## α-cristobalite SiO2(101) with 4.9 single silanols per nm², etch step (*CH2)(*O)2SiF + HF(g) + H2O(g) → (*CH2)(*O)SiF2 + *OH + H2O(g) (HF breaking the Si-O back bond, with H2O as the proton's relay; CH2 in place of one of the site's O neighbours), 1.63 nm² cell
r2SCAN+rVV10 results
E_HOMO − E_vac of the slab (after the step, any gaseous product desorbed): -7.98 eV
E_LUMO − E_vac of the slab (after the step, any gaseous product desorbed): -1.47 eV
change in outward dipole moment per cell after the reaction step and removal of any gaseous product, relative to the surface before the step: 0.08 e Å